Simulation summary

formula	symmetry	case	experiment	theory	remark	result
ordered VMoS0.5Se3.5	P3m1	-	-	HSE06 hybrid DFT	doubtful: it includes the strain energy of another functional's geometry	formation energy -0.8 eV atom⁻¹
ordered Rb0.75K0.25NaS	I4mm	-	-	MACE-MPA-0 (machine-learned potential)	-	average volume per atom 28 Å3/atom
Ir2RuW	Cmcm	-	-	r2SCAN meta-GGA	-	θ_D from the mean sound velocity 461.7 K
ordered Mg0.5Zn0.25Cd0.25Te	I-4	-	-	MACE-MPA-0 (machine-learned potential)	-	K_0 36 GPa
Ag2CuNi	P4/mmm	-	-	DFT (PBEsol)	without LO-TO splitting	highest optical phonon frequency at Γ 233 cm-1
ordered Ta0.5Nb0.5CoSi	P-4m2	(001) biaxial strain, ε = +0.75%	-	r2SCAN meta-GGA	-	lattice parameter along the a axis 3.986 angstrom; cell parameter along the c axis 5.568 angstrom; mass density 8.408 g/cm³; mean nearest-neighbour (NN) spacing 2.431 angstrom; shortest Ta nearest-neighbour distance 2.431 angstrom; distance from tantalum to the furthest atom in its first coordination sphere 2.431 angstrom
ordered Hf0.5Zr0.5V5	C2/m	+1.6% equibiaxial strain in (001), other strain components zero	-	MACE-MPA-0 (machine-learned potential)	-	frequency of the lowest Γ-point optical mode (negative values denote imaginary frequencies) 75.17 cm-1
ZrNiCuSi2	I-4m2	-	-	r2SCAN meta-GGA	-	lattice parameter along the a axis 3.739 angstrom; cell parameter along the c axis 9.914 angstrom; mass density 6.461 g/cm³; mean nearest-neighbour (NN) spacing 2.409 angstrom
GaMnNiRu	I-4m2	-	-	r2SCAN meta-GGA	-	magnetic moment 1.0 μB per atom
Ca5S2Se4Sr	C2/m	-	-	DFT (PBEsol)	-	average volume per atom 25 Å3/atom
ordered Sn0.5Si0.5Pb	R3m	-	-	r2SCAN meta-GGA	-	formation energy 0.3 eV atom⁻¹
AlMo5	P2/m	-	-	r2SCAN+D3(BJ)-ATM	-	average volume per atom 15 Å3/atom
B1 zinc oxide	-	uniaxial [001] strain of -1.5%	unstrained ZnO (wurtzite, P63mc): electron mobility = 200 cm²/(V s) (bulk)	PBEsol on HSE06 bands+SOC	-	isotropically averaged electron mobility μ_e at 300 K 380.6 cm2/V·s; electron mobility along the stress direction at 300 K 392.6 cm2/V·s; μ_n (⊥ stress, avg., 300 K) 374.5 cm2/V·s
ordered In0.5Al0.5Sb	P-4m2	(001) biaxial strain, ε = +1.6%	-	HSE06 hybrid DFT	-	average volume per atom 33 Å3/atom
SbSO	I4/mmm	-	-	r2SCAN meta-GGA	-	density of states N(E) averaged over approximately E_F ± 0.2 eV 0.060 states/eV per atom
NiSn2	I4/mcm	-	-	PET-OMat-S (machine-learned potential)	-	elastic tensor component C44 19.98 GPa; Voigt-Reuss-Hill Poisson ratio ν_VRH 0.347; polycrystalline longitudinal elastic wave velocity v_l 3.814 km/s; transverse sound velocity v_t of the polycrystalline aggregate 1.847 km/s; θ_D from the mean sound velocity 230.1 K
Ag2Br2HgI2	P1	-	-	LAK	-	hole effective mass m_h* harmonically averaged over directions 0.635 m_e
MgO5Zr2	Cmcm	-	-	r2SCAN+D3(BJ)-ATM	-	electron band mass 1.57 m_e
CuGaSr	P6_3/mmc	-	-	DFT-LDA	-	formation energy -0.3 eV atom⁻¹
GeLiPdY	F-43m	-	-	PET-OMat-S (machine-learned potential)	-	polycrystalline longitudinal elastic wave velocity v_l 4.558 km/s; transverse sound velocity v_t of the polycrystalline aggregate 2.349 km/s; θ_D from the mean sound velocity 302.1 K
ordered IrPTe0.75S0.25	R3	(0001) biaxial strain, ε = +1.5%	-	r2SCAN meta-GGA	-	elastic strain energy 7.238 meV/atom; mean in-plane stress (negative in compression) 4.232 GPa
ordered Cd0.75Mg0.25Se0.5Te0.5	P3m1	-	-	DFT (PBEsol)	-	electron band mass 0.08 m_e
MgZn3Si4As8	P1	-	-	r2SCAN meta-GGA	-	low-frequency dielectric constant 12
AlO6Pb2Ta	Fm-3m	at a pressure of 1.5 GPa	-	DFT (PBEsol)	without LO-TO splitting	highest optical phonon frequency at Γ 835 cm-1